rev-vdW-DF2 predicts that the dissociation of adsorbed MoOCl4 into adsorbed MoCl4 and O on O-precovered Mo(321) (10.8 O atoms per nm²) (in-plane cell area 1.11 nm²) (remark: this method missed its lab check on clean surfaces' barriers; the layer rearranges into a higher form than its reference, and a lower one may exist; the barrier may be far too high, as the top wasn't joined to the reactant; no saddle, as the path falls straight to the products) has an Ea,app along the proposed path (gas-phase reactant as reference) of -2.79 eV.